DFT results

PET-MAD-S 1.6 (machine-learned potential) gives MgAu2SnTe4 in I-4 a formation energy of -0.32 eV per atom.
PET-OMat-S (machine-learned potential) gives MnCoNiTl in F-43m a formation energy of 0.23 eV per atom.